Computed values

compound, system, functional, remark, quadrupole coupling C_Q of ¹⁷O [MHz], field-gradient asymmetry η
amorphous InGaZnO₄, "O atom (bonded to 3 In and 1 Zn; 2.82 Å from the defect) at an O vacancy holding one H (charge -1; as H on metal; the missing O was bonded to 1 In and 2 Zn; nearest metals Zn at 1.9 Å, In at 2.2 Å, Zn at 2.4 Å, Ga at 3.0 Å and Zn at 3.5 Å)", r²SCAN, "such values missed their lab check; a learned potential made the glass; metals trap two of the electrons, and in HSE06 such forms are almost never as stable as charge +1", 3.13, 0.53